Formula, Symmetry, System, Theory, Germanium-73 quadrupole coupling constant (QCC) [MHz], Spin-up minus spin-down electron count in the atom's Voronoi cell [electrons]
rutile germanium dioxide, "P4₂/mnm, no. 136", "Al on the Ge site, charge 0, spin 1/2, about Cs symmetry, nucleus: Ge with 6 O at 1.83 to 1.98 Å, 1.98 Å from the atom with the most spin", PBEsol on HSE06 geometries, 17.0, -0.005